HSE06 predicts that Pt2AuZn7 (P3m1, trigonal) has a DOS near E_F (about ±0.2 eV) of 0.250 states/eV per atom.
r2SCAN gives Y2Ni2Sn (P4/mbm) a DOS near E_F (about ±0.2 eV) of 0.574 states/eV per atom.
r2SCAN+rVV10 gives a Nb6FeAs2(10-10) slab (P-62m, hexagonal) (6.1 Å film) a DOS near E_F (about ±0.2 eV) of 0.838 states/eV per atom.
HSEsol+SOC predicts that a CsPtF6(11-20) slab (R-3m, rhombohedral) (12.0 Å film) has a DOS near E_F (about ±0.2 eV) of 0.694 states/eV per atom.
PBEsol predicts that a VHfTaC3(100) slab (I4mm, tetragonal) (7.8 Å film) has a DOS near E_F (about ±0.2 eV) of 0.410 states/eV per atom.
r2SCAN predicts that the (10-10) surface of Sc3IrO (R-3c) (5.3 Å film) has a DOS near E_F (about ±0.2 eV) of 0.716 states/eV per atom.
HSE06 gives the (100) surface of SrMnRhGe2 (I-4m2) (8.2 Å film) a DOS near E_F (about ±0.2 eV) of 0.363 states/eV per atom, a degree of spin polarisation around E_F of 13.75 % and a max. atomic spin moment m_s of 3.984 μ_B.
HSE06 gives Ru2Co3 (Immm, orthorhombic) a DOS near E_F (about ±0.2 eV) of 0.534 states/eV per atom, a degree of spin polarisation around E_F of -26.45 % and a max. atomic spin moment m_s of 2.091 μ_B.
MGGAC predicts that a D03 Fe3Ge(110) slab (4.0 Å film) has a DOS near E_F (about ±0.2 eV) of 0.772 states/eV per atom, a degree of spin polarisation around E_F of -65.32 % and a max. atomic spin moment m_s of 3.023 μ_B.
PBEsol+SOC predicts that a (11-20)-oriented film of LaIrAs2 (about 10 Å thick (on the ordered crystal's own axes), with Ce for the outermost La) has a DOS near E_F (about ±0.2 eV) of 1.213 states/eV per atom, a max. atomic spin moment m_s of 0.714 μ_B and a maximum absolute m_orb over all atomic sites of 0.729 μ_B.
HSE06 gives a (010) film of TaRu (about 10 Å thick, with Cu for the outermost Ru) a DOS near E_F (about ±0.2 eV) of 0.513 states/eV per atom.
BEEF-vdW predicts that a V2ZnN(10-10) slab (P6_3/mmc, hexagonal) (9.9 Å film) has a DOS near E_F (about ±0.2 eV) of 0.638 states/eV per atom.
HSE06 predicts that Hf2ZrRhAu2Al3 (Amm2) has a DOS near E_F (about ±0.2 eV) of 0.335 states/eV per atom.
r2SCAN predicts that a VW2Si6(110) slab (I4/mmm, tetragonal) (6.7 Å film) has a DOS near E_F (about ±0.2 eV) of 0.724 states/eV per atom.
r2SCAN gives the (0001) surface of Mg4Pt3 (R-3m) (7.1 Å film) (remark: doubtful) a DOS near E_F (about ±0.2 eV) of 0.350 states/eV per atom.
SCAN+rVV10 predicts that MgAgCu2 (I4/mmm, tetragonal) has a DOS near E_F (about ±0.2 eV) of 0.286 states/eV per atom and a Fermi-surface average of v_F of 11.87 10⁵ m/s.